NaFeOF2 (#194) by r2SCAN+U -> volume per atom 12.1 A^3/atom
GeTaSe4 (#187) by r2SCAN+rVV10 -> formation enthalpy -0.38 eV/atom
Sr3SnOSe4 (#36) by DFT (r2SCAN) -> ρ 4.83 g cm⁻³, energy above the convex hull of competing phases 47 meV per atom, cohesive energy 4.32 eV/atom
MoB2O6 (Pmn21), (100) surface by DFT (r2SCAN) -> surface formation energy 0.22 J/m²
Mo3CrC3 (Pmm2) by DFT (r2SCAN) -> maximum magnetic moment on an individual atom 2.25 μ_B, saturation magnetisation μ_0M_s 0.01 T, magnitude of the spin polarisation P at the Fermi energy 8 %
Al2SiO5 (#58) by hybrid DFT (HSE06) -> formation enthalpy -3.07 eV/atom; vs experiment: formation enthalpy -2590.3 kJ/mol (andalusite, 298 K)
LaCoSi2 (#63), (111)-oriented surface by DFT (r2SCAN) -> work function 3.71 eV
MgSc3GeN5 (Cmc21) by DFT (r2SCAN) -> formation enthalpy -1.53 eV/atom
MnCuZnP2 (#156) by r2SCAN+rVV10 -> volume per atom 15.3 A^3/atom
Li2Tc2N3H (P63/mmc) by hybrid DFT (HSE06) -> ρ 5.88 g cm⁻³, energy above the convex hull of competing phases 240 meV per atom
CrXeF6 (#14) by derived from the RPA on the spins' coupling (on r2SCAN+U's orbitals) (remark: too small to rank the orders) -> ΔE_RPA = E(FM) − E(lowest antiparallel order) 2 meV per magnetic atom
GeSe3S (#57) by r2SCAN+rVV10 -> total magnetic moment per atom 0.00 μB/atom